Calculated properties

C15 HfNi2 (Fd-3m) by DFT (PBEsol) => bulk modulus 198 GPa
(001) LaCu$_{4}$Ag surface (Cmmm, no. 65) by r2SCAN meta-GGA => specific surface energy 1.22 J m-2
BaCdAsH (P4/nmm, no. 129) by HSE06+D3 => computed minimum direct energy gap 1.31 eV, computed band gap in the presence of spin-orbit coupling 1.24 eV, density ρ 6.26 g/cm3, ΔE vs. competing phases 6 meV/atom
molybdenite (MoS$_{2}$) (P6$_{3}$/mmc, no. 194) by r²SCAN+D4 => density ρ 4.88 g/cm3, ΔE vs. competing phases -255 meV/atom [measured: density = 4.9982 g/cm³ (molybdenite, 299 K, X-ray diffraction)]
RbMoO$_{2}$(AsO$_{4}$) (Fddd, no. 70), (111)-oriented surface by r2SCAN meta-GGA => specific surface energy 0.31 J m-2
chalcopyrite CuGaS$_{2}$ by HSE06 hybrid DFT => computed minimum direct energy gap 2.14 eV [measured: band gap = 2.43 eV (chalcopyrite, 300 K)]
Ti$_{2}$NbO$_{6}$ (P$\bar{3}$1m, no. 162) by r2SCAN meta-GGA => density ρ 4.93 g/cm3, ΔE vs. competing phases 52 meV/atom, cohesive energy E$_{c}$ 6.75 eV/atom, density of states at the Fermi energy 0.53 per eV per atom
MgRuGa (I4mm) by r2SCAN meta-GGA => bulk modulus 96 GPa